Simulation summary

Compound; System; Functional; Closest C(ads)–Mo(surf) contact [Å]; Closest H(ads)–Mo(surf) contact [Å]; Closest O(ads)–Mo(surf) contact [Å]; r_max(C–H), adsorbate-internal bonds [Å]; Adsorbate C–C bond length [Å]; Length of the C–O bond in the adsorbed state [Å]
CH2CH2OH on (CH3)3CN-precovered Mo(110) (2.9 (CH3)3CN/nm²); surface cell area 1.75 nm²; rev-vdW-DF2; 2.28; 2.06; 2.31; 1.13; 1.50; 1.49